Simulation summary

Hf3TaAl2C2 [P3m1], neutral C interstitial, 32-atom cell; DFT-r2SCAN; maximum displacement of a host atom from its unrelaxed position 0.147 Å
(010)-oriented monoclinic MgLa2PtO6 surface [P2_1/c, monoclinic], 11.3 Å film; DFT-HSE06; calculated minimum direct band gap 2.045 eV
monoclinic ordered PbSr0.5Ca0.5Te2 [P2/m, monoclinic]; r2SCANh; calculated VBM–CBM gap 2.31 eV
B2 CoGa [Pm-3m], Sn substituting for Co, 1 in 16; WC; density of states within about 0.4 eV of the Fermi energy 0.572 states/eV per atom; electron spin polarization in an energy window around EF 10.12 %; net spin magnetic moment per cell 5.659 Bohr magnetons; max. atomic spin moment ms 0.493 Bohr magnetons